Calculated properties

1. Mg2SeS in Fmm2: LAK mixing enthalpy with respect to I-43m MgSe and I-43m MgS 2.482 meV/atom